compound & space group & system & theory & remark & result \\
\hline
interstitial H in amorphous In-Ga-O with an In/Ga atomic ratio of 3/1 & - & Δμ = 0 relative to ½H$_2$, E$_F$ = CBM, sample 6 with 180 atoms & HSE06 (relaxed in HSE06) & a learned potential made the glass; the activation energy is too high, to judge by measurements & E$_f$ + E$_m$ (lowest formation energy, long-range migration barrier), q = +1 0.04 eV \\
bare Ta(110) & - & surface Ta atom (bonded to H and 10 Ta; 0.1 Å above the adsorbate-free surface's top heavy atom) beside reacted AlMe2Cl (split into C2H5Al (on Ta), H (on Ta) and Cl (on Ta)), coverage 0.81 per nm² & r2SCAN ΔSCF on r2SCAN+rVV10 geometries & its lab check passed, but had no case like this; other products may be lower & Ta 4f7/2 binding energy (referenced to the Fermi level, calibrated to one measured line) 22.20 eV; binding energy offset of the tantalum 4f7/2 photoemission peak from the substrate's own peak 0.64 eV; Ta 4f7/2 initial-state shift vs. the substrate line 0.76 eV; ΔBE_final(Ta 4f7/2) vs. substrate peak -0.12 eV \\
InGaZnO$_4$ (amorphous) & - & one Ne atom, lowest-energy site in one cell, centered 2.39 Å from the nearest atom of the pristine glass, shortest contact Ne–Zn 2.47 Å & r2SCAN on r2SCAN+rVV10 geometries & not checked against measurements; a learned potential made the glass & solution energy (relative to the free gas, negative if bound) 0.44 eV \\
Cl diffusion along the Σ3 (111)[1-10] symmetric tilt grain boundary in fcc Rh & - & - & DFT-r2SCAN & this method missed its lab check & Q along [1$\bar{1}$0] (formation + migration) 2.22 eV; Q along [11$\bar{2}$] (formation + migration) 2.22 eV; activation energy in the easiest direction minus the bulk value -0.51 eV; activation energy of the triple product sδD_gb minus that of bulk diffusion (easiest direction) -0.61 eV \\
a-In–Ga–Zn–O with cation ratio In:Ga:Zn = 5:1:6 & - & O atom (bonded to 4 In; to 3 In without the defect; 3.01 Å from the defect) at interstitial H (charge -1; as H on metal; nearest metals In at 1.8 Å, In at 1.9 Å, In at 2.8 Å, Ga at 3.1 Å and In at 3.5 Å) & DFT-r2SCAN & not checked against measurements; a learned potential made the glass; usually not the lowest form at this charge; includes a lasting rearrangement of the glass; without the cell's charged background, about 0.2 eV higher per unit of positive charge; with the core hole its sign may differ & initial-state O 1s core-level shift (CLS) from the mean O binding energy in the defect-free film -0.32 eV; initial-state O 1s core-level shift (CLS) from the same atom's binding energy in the pristine structure 0.32 eV \\
gaseous BH2(SiMe3) & - & name: (trimethylsilyl)borane & G0W0@ωB97X-D3(BJ)//ωB97X-D3(BJ) & not checked against measurements & binding energy of the occupied level numbered 9 from the HOMO, degenerate sets counted once 22.0 eV; binding energy of the occupied level numbered 10 from the HOMO, degenerate sets counted once 23.0 eV \\
breaking of the Si-O bond in a cluster model of SiO$_2$, Si(OSiH$_3$)(OH)$_2$-OH, on reaction with H$_2$F$_3$⁻ in the aqueous phase & - & 3 extra explicit H2O, [etchant] = 1 M, associative pathway & LC-ωPBE-D3(BJ)/SMD//B3LYP-D4 & this method missed its lab check; the change with temperature is unreliable & log10 of the per-bond transition state theory rate in s⁻¹ at 80 °C in 1 M etchant 3.1 \\
interstitial O in amorphous In-Ga-O with an In/Ga atomic ratio of 1/1 & - & site hosting a peroxide anion at net defect charge 0, cation–O distances 1.91 Å (Ga) and 2.38 Å (In) for one atom, 2.12 and 2.13 Å (both In) for the other & DD-PBE0 & a learned potential made the glass; not checked against measurements, and a related check on crystals missed; a single hole may be bound too weakly; one site in one model & effective electron–electron correlation energy U -0.84 eV \\
gas-phase dissociative electron attachment e⁻ + YH(NEtMe)2 → YH(NEtMe)⁻ + NEtMe & - & - & r2SCAN-D4//ωB97X-D3(BJ) & not checked against measurements & thermodynamic threshold energy at 0 K 2.88 eV \\
V$_2$N (vanadium nitride) & P$\bar{3}$1m & carbon interstitial migration, migration through the N site with C kicking out its occupant, in the [001] direction of maximum diffusivity & r2SCAN + harmonic transition-state theory & not checked against measurements; the lowest interstitial has a host atom off its site, which may take a high barrier to reach; in the undisturbed crystal it would dissolve less, bind to vacancies more strongly and perhaps move faster; one saddle of the network is mostly a move of host atoms, with an assumed prefactor & log10 diffusivity (m²/s, T = 100 °C) -41.3; log10 diffusivity (m²/s, T = 400 °C) -25.8; log10 diffusivity (m²/s, T = 800 °C) -18.7; effective activation energy of diffusivity, −k$_B$ d(ln D)/d(1/T), at 400 °C 2.56 eV; log10 of the diffusion pre-exponential factor D$_0$ (m²/s) at 400 °C -6.7 \\
SiF$_3$CH$_3$(ads) → SiF$_2$CH$_3$(ads) + F(ads) on NiSi(010) (Ni/Si termination, b < a < c) & - & - & rev-vdW-DF2 & - & r(Si···F) of the scissile bond in the transition structure 1.82 angstrom; ν‡ (magnitude of the imaginary frequency, fixed slab) 124 cm-1; net charge on the adsorbate at the saddle point (Bader partitioning) -0.41 e; ZPE correction to the forward barrier -0.04 eV \\
A-La$_2$O$_3$ & - & nitrogen dopant on an oxygen site adjacent to the lanthanum vacancy, charge +4, at a 4-fold site of O, C1 symmetry, local vibrational mode: the 6th highest of 6, mostly of atoms other than the defect's N & DFT-r2SCAN & its lab check passed, but had no case like this & harmonic wavenumber shift Δν for ¹⁵N-for-¹⁴N substitution at the defect's nitrogen atom -1.7 cm-1 \\
gas-phase dissociation W(CO)4(PMe3)⁻ → W(CO)4⁻ + PMe3 & - & - & ωB97M-V//ωB97X-D3(BJ) & not checked against measurements & dissociation energy at 0 K 1.82 eV \\
amorphous In-Zn mixed oxide with a molar In-to-Zn ratio of 1:5 & - & In atom (bonded to 6 O at 2.11 to 2.31 Å), quenched structure 6, no defects & r2SCAN with semicore states & such values missed their lab check, which had only other elements; a learned potential made the glass & ¹¹⁵In NQCC (C_Q) 201 MHz \\
reaction Ir(CH2CHCHCH2)(Cp)* → Ir(cyclo[CCHCHCHCH])(CH2CHCHCH2)* + H* on Ir(111) precovered with 1.9 (Cp) per nm² & - & slab cell with a surface area of 1.61 nm² & r2SCAN+rVV10//rev-vdW-DF2 & the same calculation in rev-vdW-DF2 missed its lab check on clean surfaces' barriers; the layer has a lower arrangement that the search missed; any barrier to entering the layer is left out & apparent activation barrier, referenced to the gas-phase reactant -0.87 eV \\
bilayer of H-WSeTe (Te-W-Se from the bottom) on H-WSeTe (Se-W-Te from the bottom) in AbA BcB stacking & - & stacking notation starts at the bottom, capitals mark anions & rev-vdW-DF2 with spin-orbit coupling & not checked against measurements & valence-band splitting Δ$_v$(K) between the two highest bands 59 meV; average electrostatic potential at the top-layer atoms relative to the bottom-layer atoms -28.6 mV \\